* single-atom F adsorbate on free-standing monolayer 2H-WS2 at −2% biaxial strain: HSE06 hybrid DFT (remark: not checked against measurements) binding energy of the free neutral atom to the sheet (positive if bound) 0.94 eV
* 4H-silicon carbide (No. 186), Ca_Si center, 4H polytype, charge 0, spin 1, on the quasi-cubic site of Si, about Cs symmetry, nucleus: C with 4 Si at 1.87 to 1.90 Å, 2.78 Å from the atom with the most spin, mean of 2 alike: PBEsol on HSE06 geometries carbon-13 contact hyperfine coupling 6.49 MHz, ¹³C anisotropic hyperfine parameter b (A∥ = a + 2b) 2.81 MHz, net unpaired spin inside the atomic Voronoi polyhedron 0.053 electrons
* Sb_Si in TiSi(210) (top surface layer, Si/Ti-terminated), unit-cell axes b < c < a: r2SCAN+rVV10 on rescaled rev-vdW-DF2 geometries (remark: the same calculation in rev-vdW-DF2 missed its lab check on pure metals) E_form(Sb_Si) with respect to SbH3(g) − 3/2 H2(g) and solid Si -1.90 eV, E_seg (vs. equivalent site 5.0 Å deep, negative when this site is preferred) -2.44 eV
* the reaction Rh(EtCp)(cod)* → Rh(cyclo[C(CHCH3)CHCHCHCH])(cod)* + H* on Rh(111) precovered with 5.7 CO per nm², 1.57 nm² cell, cod: 1,5-cyclooctadiene: RPBE//rev-vdW-DF2 activation barrier relative to the adsorbed reactant 0.53 eV, change in transition-state energy from the clean surface, with both energies relative to the gas -0.52 eV
* formation of RhCl5 from RhCl3 and Cl2 by gas-phase oxidative addition: PW6B95-D3(BJ)//ωB97X-D3(BJ) (remark: the same calculation in ωB97M-V missed its lab check on activation energies; a ground state's spin is unsure; part of the path wasn't followed, so the barrier may be higher) activation enthalpy at 298 K relative to the separated reactants on the triplet surface 14.7 kJ mol⁻¹
* elementary step Al(C2H5)3* + RuF5* → Al(C2H5)3F* + RuF4* on Al/Ru-terminated RuAl(110): harmonic transition-state theory on r2SCAN+rVV10//rev-vdW-DF2 (remark: the same calculation in rev-vdW-DF2 missed its lab check on barriers; the slab's lower magnetic state isn't used; further bonds break past the saddle) log10(k_f/s⁻¹) at 200 °C, per site at unit coverages 7.9, log10(k_f/s⁻¹) at 300 °C, per site at unit coverages 8.6, log10(k_f/s⁻¹) at 400 °C, per site at unit coverages 9.1
* SiO2/Si(001), added Br atom (bonded to 1 Si at 2.20 Å; 2.7 Å into the amorphous SiO2 from the interface) at a Si dangling bond (backed by three O) with added Br (charge 0; 2.9 Å into the amorphous SiO2 from the interface) in a stack: HSE06 hybrid DFT (remark: one small model of the interface) ground-state IAO charge of Br -0.21 e
* CH3OH* → CH3* + OH* on Mo(110) precovered with 8.9 Cl atoms/nm², A = 1.12 nm²: harmonic transition-state theory on rev-vdW-DF2 (remark: this method missed its lab check on clean surfaces' barriers; the layer rearranges into a higher form than its reference, and a lower one may exist) base-10 logarithm of the forward reaction rate constant in s⁻¹ at 200 °C -4.9, base-10 logarithm of the forward reaction rate constant in s⁻¹ at 300 °C -2.1, base-10 logarithm of the forward reaction rate constant in s⁻¹ at 400 °C -0.1, log10 of the reverse reaction rate per site in s⁻¹ at unit coverages and 300 °C -2.2, log10 of the reactive uptake coefficient at 300 °C, excluding site blocking by the layer -15.0
* the gas-phase dissociation BMe2(SiMe3)⁻ → BMe(SiMe3)⁻ + CH3: ωB97M-V//ωB97X-D3(BJ) (remark: not checked against measurements; more diffuse functions might bind the anion more; the ion is at best metastable) dissociation energy at 0 K 3.81 eV
* diamond cubic silicon (No. 227), Bi_Si–Pt_Si pair, total magnetization (μB): 1 for q = 0, 0 for q = -1, metastable minimum for q = -1: HSE06 hybrid DFT (remark: the spin is unsure) acceptor level (−1/0) above E_v 0.87 eV, acceptor level (−1/0) below E_c 0.27 eV
* the aqueous oxidation of the Si-H bond of SiH2(OH)-H by H2O2, 3 further explicit waters, etchant at 1 mol/L, multistep oxidation: r2SCAN-D4/SMD//B3LYP-D4 (remark: this method missed its lab check) largest free energy barrier at 25 °C measured from the reactants or any preceding minimum 70.3 kJ mol⁻¹, decadic logarithm of the Eyring–Polanyi rate per bond in s⁻¹ at 25 °C with etchant at 1 mol dm⁻³ 0.5
* a-GeSe, reaction Ge-Ge + HF → Ge-F + H-Ge of one molecule with one Ge-Ge bond, one site selected for a low-lying transition state, d(Ge–Ge) = 2.59 Å, attacked Ge with 2 Se and 1 Ge neighbors, leaving Ge with 3 Se and 1 Ge, ∠ at the latter = 107°, 116° and 122° from this bond: r2SCAN+rVV10 (remark: not checked against measurements; a learned potential made the glass) encounter complex energy relative to the infinitely separated molecule and glass -0.14 eV
* O-vacancy–2F complex near the interface of a HfO2 overlayer on GaN(0001), depth 0.8 Å in a-HfO2 from interface 1 with the Ga face (0001) of GaN: r2SCAN meta-GGA (remark: one site in one model; includes a wider rearrangement of the stack; a lower structure may be missing; not checked against measurements) passivation reaction energy relative to F2 molecules, with the Fermi level at GaN midgap (negative if exothermic) -8.92 eV, passivation reaction energy (negative if exothermic) from 2 HF, releasing H2 (Fermi level at mid-gap of GaN) -3.29 eV
* zincblende gallium arsenide, As_Ga–B_Ga pair, minimum-energy configuration at every charge state: HSE06 hybrid DFT minimum eigenvalue of the elastic dipole tensor P(q = +2), electron chemical potential at the VBM (positive for a defect that expands the host) -7.3 eV, intermediate principal double-force moment of the defect (elastic dipole, positive = expansive), charge +2, Fermi level at the top of the valence band -7.1 eV, highest elastic dipole principal value for the defect with charge +2, Fermi level at the top of the valence band (expansion positive) -6.7 eV
* monoclinic hafnium oxide, Lu_Hf–Zr_Hf pair, charge 0, spin 1/2, about C1 symmetry, nucleus: O with 3 Hf at 2.04 to 2.17 Å, 2.7 Å from the atom with the most spin: DD-PBE0 on HSE06 geometries Fermi contact hyperfine coupling a_iso of ¹⁷O -10.9 MHz, ¹⁷O dipolar hyperfine coupling T (A∥ = a_iso + 2T) -13.1 MHz, e²qQ/h for ¹⁷O -1.51 MHz, net unpaired spin inside the atomic Voronoi polyhedron 0.076 electrons
* a-Al2O3/a-SiO2 stack, O atom (bonded to 3 Al at 1.77 to 1.82 Å; 2.2 Å from the defect's centre; 2.8 Å into the amorphous Al2O3 from the interface) at an O vacancy (charge 0; 2.6 Å into the amorphous Al2O3 from the interface) in a stack: r2SCAN ΔSCF on HSE06 geometries (remark: atoms' shifts narrowly missed their lab check; one small model of the interface) defect-induced shift in the O 1s binding energy of the same atom 0.03 eV
* α-Al2O3 (R-3c), F on O's site next to Mg on Al's site, charge -1, spin 1/2, about C1 symmetry, nucleus: Mg with 1 F at 1.94 Å and 5 O at 1.95 to 2.16 Å, part of the defect, 3.49 Å from the atom with the most spin: HSE06 hybrid DFT (remark: this charge is never the stable one; the isotropic part lacks core polarization) isotropic part of the ²⁵Mg hyperfine tensor -11.3 MHz, ²⁵Mg axial hyperfine parameter b (A∥ = a + 2b) -0.84 MHz
* a-InZnO (In:Zn = 1:2), In atom (bonded to 5 O at 2.08 to 2.18 Å), defect-free quenched configuration #6: r2SCAN with semicore states (remark: such values missed their lab check, which had only other elements; a learned potential made the glass) C_Q (e²qQ/h) of ¹¹⁵In 174 MHz
* monoclinic zirconia (No. 14), Sr_Zr–Va_O pair, charge -1, spin 1/2, on the O site with 3 Zr at a mean 2.09 Å, about C1 symmetry, nucleus: O with 4 Zr at 2.17 to 2.33 Å, 2.18 Å from the atom with the most spin: PBEsol on HSE06 geometries Fermi contact hyperfine coupling a_iso of ¹⁷O -8.91 MHz, ¹⁷O dipolar hyperfine coupling T (A∥ = a_iso + 2T) -4.12 MHz, e²qQ/h for ¹⁷O 0.63 MHz, net unpaired spin inside the atomic Voronoi polyhedron 0.075 electrons
* (101) face of alpha-cristobalite SiO2 carrying 4.9 hydroxyls per square nanometre as single silanols, O atom (in C3H9O4Si; bonded to O and Si) of the adsorbed product of the step O-SiMe2(OMe)* + O3 → O-SiMe(OMe)(OOOMe)* (earlier: SiMe2(OMe)2 binds at O-H and loses OMe as MeOH), adsorbed at an areal density of 0.61/nm²: HSE06 ΔSCF on r2SCAN+rVV10 geometries (remark: not checked against measurements; the product may have lower forms; less sure, as electrons probably drifted into a level that the hole pulls down) chemical shift ΔE_b of the oxygen 1s binding energy relative to oxygen bonded to oxygen in O3 vapour -2.74 eV
* 3-atom Mn cluster on the β-Si3N4(10-10) surface with NH2 and NH groups at 4.5 and 4.5 per nm², respectively, not reacted with the substrate: r2SCAN+rVV10 (remark: this method missed its lab check; may include a change of the surface itself; its magnetic state differs between methods) energy change on going from the flat-lying to the heaped or upright form -0.03 eV
* gas-phase ion-pair formation e⁻ + AsH(OiPr)2 → As(OiPr)2⁺ + H⁻ + e⁻: B2GP-PLYP-D3(BJ)//ωB97X-D3(BJ) (remark: not checked against measurements) thermodynamic threshold (T = 0 K) 8.81 eV
* diffusion of the Ru vacancy along the coincidence interface of RuAl(110) with O-terminated α-quartz SiO2(0001), matched at 10:6 surface cells, rotated by 0°, SiO2 strained by 1.1% and -1%: RPBE (remark: the same calculation in r2SCAN missed its lab check; an idealized interface; not relaxed in its magnetic state; the interface was relaxed in a higher electronic state) migration activation energy E_a,m parallel to [001] 4.78 eV
* pair of neutral La and Pb atoms in vacuum, lowest-lying state found, central collision (b = 0), energy in the centre-of-mass frame: scalar-relativistic r2SCAN (remark: not checked against measurements) distance of closest approach at 300 eV 1.056 Å, distance of closest approach at 1000 eV 0.791 Å, distance of closest approach at 3000 eV 0.582 Å
* Si0.5Ge0.5(100)-(2×1), with one H on each dimer atom, recoil ejection of Ge from the surface, kick along the outward normal to the Ge atom, which has 3 Ge-Ge and 1 Ge-Si bonds to the surface and lies 2.66 Å below the highest atom, 1.22 nm² cell at 0 K, one trajectory after a recoil of 11.21 eV: r2SCAN molecular dynamics sphere-integrated magnetic moment on the Ge after 9.7 fs 0.00 μB, sphere-integrated magnetic moment on the Ge after 20.75 fs 0.00 μB, sphere-integrated magnetic moment on the Ge after 32.67 fs 0.00 μB, sphere-integrated magnetic moment on the Ge after 43.49 fs 0.00 μB, sphere-integrated magnetic moment on the Ge after 56.69 fs 0.02 μB, sphere-integrated magnetic moment on the Ge after 72.09 fs 0.01 μB
* Ta at the Σ17 symmetric tilt GB in fcc Cu with boundary plane (410) and tilt axis [001], on Cu sites, solute coverage 3.79 atoms/nm²: r2SCAN meta-GGA minimum Ta–Cu separation 2.65 Å, Bader charge of the Ta solute 1.31 e, grain boundary expansion relative to the clean boundary, measured along the boundary normal 0.05 Å
* the reaction CH3CH2CH2* → CH3CHCH2* + H* on Co/Si-terminated CoSi2(110): rev-vdW-DF2 (remark: not checked against measurements) surface reaction energy ΔE, each adsorbate in its own cell -0.08 eV
* trimolybdenum silicide (Mo3Si) (No. 223), freestanding 1.41-nm-thick (100)-oriented thin film, 11-atomic-layer film at 300 K, mixed Mo–Si termination at each surface, current flow along the less conducting <100> direction in the film plane: RPBE on rescaled r2SCAN geometries (remark: not checked against measurements) ballistic conductance per width G/W at -0.2 eV relative to the Fermi level 11.0 G₀/nm, ballistic conductance per width G/W at -0.1 eV relative to the Fermi level 12.5 G₀/nm, ballistic conductance per width G/W at +0.1 eV relative to the Fermi level 13.0 G₀/nm, ballistic conductance per width G/W at +0.2 eV relative to the Fermi level 12.9 G₀/nm
* amorphous InGaZnO4, O atom (neighbours In at 2.05 Å (which has 5 O), In at 2.10 Å (5 O), In at 2.15 Å (5 O)), non-defective cell, melt-quench realization 4, spectrum broadened by 1 eV, photon energies calibrated using the experimental ZnO peak: r2SCAN with half a core hole (remark: such values missed their lab check; a learned potential made the glass) position of the 5th of 5 absorption peaks at the O K edge 543.6 eV
* SiO2 on polar GaN surfaces, O atom (bonded to 1 H at 0.97 Å, 1 Si at 1.70 Å and 1 Ga at 1.94 Å; bonded to the added H; 1.1 Å into the amorphous SiO2 from the interface at the Ga face (0001) of GaN) at an O vacancy with added H (charge +3; 1.6 Å into the amorphous SiO2 from the interface at the Ga face (0001) of GaN) in a stack: PBEsol ΔSCF on HSE06 geometries (remark: atoms' shifts narrowly missed their lab check; one small model of the interface; atoms move off their sites; the passivant doesn't stay bonded at the defect) O 1s binding energy shift relative to the average inside the defect-free amorphous SiO2 2.83 eV, initial-state component of the O 1s binding-energy shift, referenced to the average peak position inside the pristine a-SiO2 3.29 eV, core-hole relaxation contribution to the O 1s chemical shift vs. the defect-free a-SiO2 interior average -0.46 eV
* amorphous Ga2O3, O atom (bonded to 3 Ga; 3.96 Å from the defect) at interstitial H (charge -1; as H on metal; nearest metals Ga at 1.6 Å, Ga at 2.5 Å, Ga at 3.0 Å, Ga at 3.2 Å and Ga at 3.3 Å): LAK on r2SCAN geometries (remark: such values missed their lab check; a learned potential made the glass; usually not the lowest form at this charge; includes a lasting rearrangement of the glass) C_Q(¹⁷O) 4.40 MHz
* TaN (P-6m2), interstitial Cl, most stable site, Cl takes a site of N and pushes that atom out, Cl next to 6 Ta and 4 N, host N displaced off the lattice sites, Cl taken from HCl with release of H2: r2SCAN meta-GGA (remark: not checked against measurements; the small cell strains the interstitial, raising its energy) solution energy without ZPE correction 10.11 eV, zero-point-corrected energy of solution ΔE_sol 10.15 eV